Simulation summary

AgSn5 [Fmmm], neutral Ag vacancy, 24-atom cell | BEEF-vdW | electronic DOS in a window of about ±0.4 eV centered on the Fermi energy 0.465 states/eV per atom
Hf2Ge [I4/mcm, no. 140], Be-on-Ge substitution (Be_Ge), 25% Be | DFT (r2SCAN) | electronic DOS in a window of about ±0.4 eV centered on the Fermi energy 0.696 states/eV per atom